crystal; space group; case; functional; remark; result
CdZnV₂O₇; C2, #5; -; PET-OMat-S (machine-learned potential); -; atomic volume 14 Å³ per atom
GaB₅N₄P₂; P3m1, #156; -; GFN1-xTB (tight binding); -; near-Fermi-level density of states (DOS, window half-width ≈ 0.4 eV) 0.367 states/eV per atom
P4S5; P21/m; +5.4% shear strain between [100] and [010]; r²SCAN+D3(BJ); doubtful; average electron effective mass 0.84 mₑ
FeCo₂NiB₄; Pm, #6; under biaxial strain of -3% in the (100) plane; revPBE; -; "near-Fermi-level density of states (DOS, window half-width ≈ 0.2 eV) 0.286 states/eV per atom; near-EF spin polarization -20.18 %; largest local magnetic moment (spin contribution) 0.460 μB"
La₂Ru₆SiGe₃; P6̄m2, #187; (0001) biaxial strain, ε∥ = -3.6%, ε⊥ = 0; PET-MAD-S 1.6 (machine-learned potential); -; "strain energy 51.87 meV atom⁻¹; direction-averaged in-plane stress σip (positive for tension) -14.63 GPa"
NdS; Fm3̄m, #225; under uniaxial strain of -2.4% in the [001] direction; CHGNet 0.3.0 (machine-learned potential); -; wavenumber of the lowest-lying optical phonon at the Brillouin zone centre (negative if imaginary) 186.9 cm⁻¹
Sr2AlNbO6; P4/mmm; -; DFT-PBEsol; -; heat of formation -3.1 eV atom⁻¹
Fe₃CoNi₈; P2/m, #10; under uniaxial strain of +2.25% in the [001] direction; DFT-PBE; -; atomic volume 11 Å³ per atom
Sr₂ZrHfO₆; Amm2, #38; -; DFT-PBEsol; -; atomic volume 14 Å³ per atom
PbBi₂HfO₆; R32, #155; external pressure of 6 GPa; WC; -; average electron effective mass 2.67 mₑ
In2NSb; R3m; +1.5% uniaxial strain along [11-20]; DFT-r2SCAN; -; "near-Fermi-level density of states (DOS, window half-width ≈ 0.2 eV) 0.294 states/eV per atom; strain energy 0.670 meV atom⁻¹; uniaxial normal stress (compression negative) 0.560 GPa"
TiTaSi₂; Pmm2, #25; -; MACE-MPA-0 (machine-learned potential); -; wavenumber of the lowest-lying optical phonon at the Brillouin zone centre (negative if imaginary) 44.57 cm⁻¹
In₆P₅As; Pmm2, #25; -; HSE06@PBE; -; calculated band gap 0.8 eV
Li₂TaNbO₆; R3, #146; under biaxial strain of -1% in the (0001) plane; DFT-PBEsol; -; "cell length a 5.086 Å; length of lattice vector c 13.88 Å; mass density 6.147 g cm⁻³; mean distance to the closest neighbouring atom 1.924 Å; distance from tantalum to the closest atom in its first coordination shell 1.905 Å; maximum first-shell Ta–neighbour separation r_max 2.079 Å"
cubic SrTiO₃; -; under uniaxial strain of -3% in the [111] direction; rigid-ion Morse (force field); -; "strain energy 10.62 meV atom⁻¹; uniaxial normal stress (compression negative) -9.440 GPa"
La₃Sn₄; Cmcm, #63; under uniaxial strain of -1.5% in the [010] direction; DFT-PBE; -; "maximum first-shell La–neighbour separation r_max 3.550 Å; average transverse strain 0.439 %"
SnCdTe₂; -; 2D sheet; HSE06@PBE; doubtful; E_vac − E_VBM 5.4 eV
InPOF₅; C2/m, #12; -; DFT-PBEsol; -; average electron effective mass 0.59 mₑ
PbCaNb2O6; P4/mmm; -; DFT-PBEsol; -; "mass density 6.825 g cm⁻³; mean distance to the closest neighbouring atom 2.156 Å; cell length a 4.002 Å; length of lattice vector c 8.038 Å; mean Pb-site bond distance (CN = 12) 2.881 Å"
ordered Sc₀.₈₇₅In₀.₁₂₅N; C2/m, #12; under uniaxial strain of +0.75% in the [010] direction; DFT-PBE; -; calculated band gap 0.5 eV
MoIr; R-3m; -; DFT-PBEsol; -; heat of formation -0.1 eV atom⁻¹
Fe₂Co₃Ni₃; P4mm, #99; -; MACE-MPA-0 (machine-learned potential); -; heat of formation 0.0 eV atom⁻¹
spinel Mg₂VO₄; -; ferromagnetic order; revPBE; -; largest local magnetic moment (spin contribution) 0.943 μB
B₆N₅P; P6̄2m, #189; external pressure of 3 GPa; GFN1-xTB (tight binding); -; atomic volume 9 Å³ per atom